Relaxed structures from a DFT study of the gas-phase ligand exchange SnH2Cl2 + BH3 → SnH3Cl + BH2Cl

They can include metastable forms and fragments. Learned potentials proposed many of the starting structures.

The reactants' complex (1 B, 2 Cl, 5 H and 1 Sn atoms, singlet), relaxed in ωB97X-D3(BJ):
9
pbc="F F F"
Sn 0.739 0.269 0.677
Cl 0.593 2.42 1.513
Cl 2.682 0.272 -0.539
H -0.761 0.74 -0.414
H 0.726 -0.785 1.991
B -0.984 -0.495 -0.719
H 0.022 -1.221 -0.628
H -1.857 -0.878 0.011
H -1.161 -0.323 -1.891
